Computed values

vdW-DF2 gives Ag<sub>4</sub>In in I4/m, no. 87 a formation energy per atom of 0.01 eV/atom. PET-OMat-S (machine-learned potential) gives MnCo<sub>3</sub>Ga<sub>4</sub> in P4/mmm, no. 123 a formation energy per atom of -0.23 eV/atom.